DFT results

## gas-phase dissociation AlMe2(acac) → AlMe2 + acac, acac: acetylacetonato
B2GP-PLYP-D3(BJ)//ωB97X-D3(BJ) results
remark: not checked against measurements
bond dissociation energy at 0 K: 6.01 eV